Calculated properties

SevenNet-l3i5 (machine-learned potential) predicts that Ba3NiN2O (P4/mmm, No. 123) (remark: without LO-TO splitting) has a top zone-centre optical mode of 562 cm⁻¹.
HSE06 hybrid DFT predicts that TaTi2Si2C5 (P3m1, No. 156) (remark: without LO-TO splitting) has a top zone-centre optical mode of 793 cm⁻¹.
HSE06 hybrid DFT predicts that VRuCoGa (P4mm) (remark: without LO-TO splitting) has a top zone-centre optical mode of 333 cm⁻¹.
PET-OMat-S (machine-learned potential) predicts that GdScSn (I4/mmm, No. 139) (remark: without LO-TO splitting) has a top zone-centre optical mode of 220 cm⁻¹.